Crystal, Space group, Theory, "Absorption cross section per particle volume (C_abs/V) for a small sphere immersed in water, 400 to 700 nm [μm²/μm³]", "Absorption cross section per particle volume (C_abs/V) for a small sphere immersed in water, 700 to 1350 nm [μm²/μm³]"
tetragonal ScMgPd₂, P4/mmm, r²SCAN, 29, 6.1
monoclinic W₂Rh₂Pt, C2/c, r²SCAN, 8.1, 3.3